LiInSb2 (space group Pca21); r2SCAN+rVV10; volume: 28.3 Å³ per atom
CsScBr4 (space group No. 2); HSE; volume: 38.3 Å³ per atom